Simulation summary

With r2SCAN+rVV10, we obtain for the reaction In-O-H* + TiCl4 → In-O-TiCl3* + HCl (next cycle's ligand exchange; following O-H* + InMe3 → O-InMe2* + CH4 and then O-InMe2* + H2O → O-InMe(OH)* + CH4 and then O-InMe(OH)* + H2O → O-In(OH)2* + CH4; the grafted In is bonded to one O and one OH of the surface) on (101)-oriented alpha-cristobalite SiO2 with a silanol number of 4.9 OH/nm2 (all single silanols) (simulation box cross-sectional area: 1.63 nm2) (remark: other bonds change too; the starting surface has a lower form) a length of the newly formed Ti–O bond in the product of 1.71 Å.